DFT results

[r2SCAN] KO3Br in R3m, (0001) plane strained biaxially by +1.2% (remark: doubtful): unit-cell edge length c = 8.082 Å; vs lab value: unstrained KO3Br (R3m): a = 6.014, c = 8.156 Å